Calculated properties

| compound | symmetry | case | functional | remark | result |
|---|---|---|---|---|---|
| β-Si$_{3}$N$_{4}$(0001) surface with 6.0 NH$_{2}$ and 6.0 NH groups per nm² | - | Cl atom (in CH3AlCl; bonded to Al; accepting 3 H bonds from N) of the adsorbed product of the step N-H* + AlMe2Cl → N-AlMeCl* + CH4, coverage 0.67 per nm² | HSE06 ΔSCF on r2SCAN+rVV10 geometries | its lab check passed, but had no case like this; the product may have lower forms | Cl 2p3/2 BE (vs. E$_{vac}$ of the adsorbate-free surface, one-point calibration to experiment) 202.60 eV |
| amorphous InGaZnO4 (cooled at 3 K/ps) | - | O atom (bonded to 1 In, 1 Ga and 1 Zn; 2.49 Å from the defect) at an O vacancy holding two H (charge +2; as one H on metal and a hydroxyl; the missing O was bonded to 2 In and 1 Zn; nearest metals In at 2.1 Å, Zn at 2.1 Å, In at 2.2 Å, Ga at 2.9 Å and Zn at 3.4 Å) | r2SCAN | such values missed their lab check; a learned potential made the glass | electric quadrupole coupling constant C_Q of the O-17 nucleus 5.01 MHz; asymmetry parameter η of the electric field gradient tensor 0.23 |
| Si2N2O | Cmc21 | B on Si's site next to interstitial H, in its lowest form at each charge | HSE06 | not checked against measurements | V$_{rel}$ (q = +1, E$_{F}$ = VBM) -12.0 Å³; defect relaxation volume in charge state +1 at E$_{F}$ = E$_{CBM}$ -2.7 Å³ |
| Al$_{7}$GaN$_{8}$ | Cm, no. 8 | Zr-for-Al substitution (Zr$_{\mathrm{Al}}$), an ordered alloy, on the 4b site with 4 N neighbours at a mean 1.89 Å, with the pure elements as reservoirs | r2SCAN with HSE06 band edges | not checked against measurements | formation energy (E$_{F}$ = E$_{g}$/2) 0.79 eV; most stable charge state with the Fermi level at midgap 1 e |
| ScPdZn | Cmcm | r2SCAN structure, axes a < c < b | LAK + Boltzmann transport with a constant relaxation time | the same calculation in r2SCAN missed its lab check on Hall coefficients for a constant mean free path; the mean Hall coefficient's sign depends on the scattering that is assumed | weak-field ordinary Hall coefficient at 295 K with the magnetic field along the a axis -0.300 ×10⁻¹⁰ m³/C; ordinary low-field Hall coefficient R$_{H}$ for B ∥ b at 295 K (negative for electrons) -0.367 ×10⁻¹⁰ m³/C; ordinary weak-field Hall coefficient at 295 K with the field along the c axis (negative for electron-like carriers) -0.660 ×10⁻¹⁰ m³/C; orientationally averaged weak-field ordinary Hall coefficient at 295 K -0.442 ×10⁻¹⁰ m³/C |
| Ge-substituted Pca2₁ Hf$_{0.25}$Zr$_{0.75}$O$_{2}$, 3.12% of cation sites | - | stress-free, one quasi-random Zr24Hf7GeO64 cell, single domain, axis 1 the long one and 3 along the polarization as counted from fluorite | LDA | not checked against measurements | piezoelectric stress constant e33 -1.76 C/m²; piezoelectric stress constant e31 -1.44 C/m²; piezoelectric stress constant e32 -1.70 C/m²; piezoelectric stress constant e15 -0.22 C/m²; piezoelectric stress constant e24 0.83 C/m² |
| an adatom of F on free-standing monolayer GaSe | - | - | r2SCAN+rVV10 + SOC | the same atoms are lower as another defect; such values missed their lab check | charge-state transition level (+/0) referenced to the VBM 0.51 eV; charge-state transition level (+/0) under the CBM 2.06 eV; ε(+1/0) vs. vacuum -5.55 eV; charge-state transition level (0/-) referenced to the VBM 1.30 eV; charge-state transition level (0/-) under the CBM 1.27 eV; ε(0/-1) vs. vacuum -4.76 eV |
| aqueous conversion of [Ni(C2H7NO)2(H2O)2]²⁺ (octahedral, triplet, ligand bound by 2 alcohol OH and 2 amine N, protonated at coordinated alcohol O ×2) to [Ni(C2H7NO)2(H2O)3]²⁺ (octahedral, triplet, ligand bound by 2 alcohol OH and 1 amine N, protonated at coordinated alcohol O ×2) | - | balanced by liquid water; ligand, in any protonation state: ethanolamine | ωB97M-V/SMD//B3LYP-D4 with no outer waters | not checked against measurements | standard Gibbs free energy change at 25 °C 34.0 kJ/mol |
| bare Ir(111) slab | - | F atom (in F5Mo; bonded to Mo; one of 3 alike) of the adsorbed product of the step MoF6 → MoF5* + F*, coverage 0.98 per nm² | r2SCAN on r2SCAN+rVV10 geometries | the product may have lower forms | ground-state QTAIM charge of F -0.56 e; Bader atomic charge q(F) in the core-hole final state, hole charge counted 0.03 e; core-hole-induced increase in the adsorbate's Bader electron count (overestimates CT) 0.77; CLS_max − CLS_min for F 1s over like atoms (initial state) 0.11 eV |
| gaseous CCl | - | name: chloromethylidyne radical | PBE0-D3(BJ)//ωB97X-D3(BJ) | this method's mean absolute error is over its lab check's limit | AEA 1.27 eV |
| gas-phase dissociative ionization e⁻ + Ru(CO)3(py) → Ru(CO)3 + pyridine⁺ + 2 e⁻ | - | py: pyridine | PBE0-D3(BJ)//ωB97X-D3(BJ) | not checked against measurements | minimum energy thermochemically required for the reaction at 0 K 10.57 eV |
| substrate-free ($\bar{2}$01) film of beta-Ga$_{2}$O$_{3}$ (C2/m) made up of 6 cationic layers | - | indexed on a 12.2 × 3.0 × 5.8 Å cell, 2×1 cell, with 2 HF taken up on each face per 45 Å² cell | LDA on r2SCAN+rVV10 geometries | not checked against measurements | surface energy per unit area (mean of both faces, relative to the crystal and free HF at 0 K) -0.19 J m⁻²; energy relative to the bulk β (C2/m) phase and free HF at 0 K -44.8 meV per cation; integral adsorption energy per HF, starting from the uncovered film (negative for exothermic uptake) -1.773 eV |
| 180° DW on (11$\bar{2}$0) in wurtzite-type Zn$_{0.833}$Ca$_{0.167}$O | - | the armchair inversion boundary, one random arrangement of 240 sites | r2SCAN+rVV10 | - | average length of the bonds formed by Zn within a ferroelectric domain 1.978 Å; average length of the bonds formed by Ca within a ferroelectric domain 2.219 Å; d$_{mean}$(Zn) at the domain wall 1.978 Å; d$_{mean}$(Ca) at the domain wall 2.255 Å |
| the gas-phase abstraction ZrCl4 + SiH3 → ZrCl3 + SiH3Cl | - | - | transition-state theory with Eckart tunneling on PW6B95-D3(BJ)//ωB97X-D3(BJ) | not checked against measurements | decadic logarithm of the reaction rate constant in cm³ per molecule per second at 100 °C in the high-pressure limit -13.8; decadic logarithm of the reaction rate constant in cm³ per molecule per second at 200 °C in the high-pressure limit -13.5; decadic logarithm of the reaction rate constant in cm³ per molecule per second at 300 °C in the high-pressure limit -13.3; decadic logarithm of the reaction rate constant in cm³ per molecule per second at 400 °C in the high-pressure limit -13.1 |
| B_Ni defect 0.1 Å beneath the Ni/Si-terminated (010) surface of NiSi | - | axes b < a < c | r2SCAN+rVV10 on rescaled rev-vdW-DF2 geometries | the same calculation in rev-vdW-DF2 missed its lab check on pure metals | substitution energy of B for Ni (B referenced to gas-phase BH$_{3}$ minus 3/2 H$_{2}$, Ni to ferromagnetic bulk Ni) 0.57 eV; E$_{segr}$ from a like site at 5.0 Å depth to this site (negative if exothermic) -1.43 eV |
| rutile TiO$_{2}$ with 1 Ti replaced by Gd and 1 O by F in a supercell of 8 formula units | - | lowest arrangement found, stress-free, space group P1, the ideal rutile cell's axes a ≤ b | r2SCAN+rVV10 | not checked against measurements | unit-cell edge length a 4.712 Å; b-axis lattice constant 4.712 Å; c-axis length 3.027 Å; cell volume per formula unit 33.55 Å³; maximum lattice angle deviation from 90° 3.5 ° |